Simulation summary

- La5CoSn (space group P4/mmm), (001) in-plane biaxial strain of -3.6%: revTPSS energy relative to the unstrained cell 20.34 meV/atom, mean in-plane stress, positive in tension -3.132 GPa
- MnCo4Te6 (space group R-3), -2% biaxial strain in the (0001) plane: hybrid DFT (HSE06) (remark: not the ground state; doubtful) energy relative to the unstrained cell 4.711 meV/atom, mean in-plane stress, positive in tension -1.274 GPa